Computed values

| Compound | Symmetry | Case | Method | Remark | Defect formation energy [eV] |
|---|---|---|---|---|---|
| In5AlAs4Sb2 | P1 | neutral As-on-In antisite (site 1 of 5), 24-atom cell, from the pure elements | rev-vdW-DF2 | doubtful: it includes the strain energy of another functional's geometry | 1.42 |